Computed values

According to CCSD(T)//ωB97X-D3(BJ), dissociative ionization of gaseous SeBr(NH2) to SeBr⁺ + NH2 + 2e⁻ by electron impact (remark: not checked against measurements) has a thermochemical threshold energy at 0 K of 11.63 eV.